Calculations on the reaction RuH₂(PF₃)₄* → RuH(PF₃)₄* + H* on Al-terminated RuAl(100) precovered with 4.3 C₂H₅ per nm² (periodic surface cell of 1.61 square nanometres) with rev-vdW-DF2 (remark: the program warned about an electronic state) yield a Ru-H bond length in the transition state (breaking bond) of 2.15 angstrom, a magnitude of the imaginary frequency at the transition state in the rigid-slab approximation of 586 1/cm, a Bader charge on the adsorbate in the transition state (net) of -0.82 e and a ZPE correction to Ea,fwd of -0.15 eV.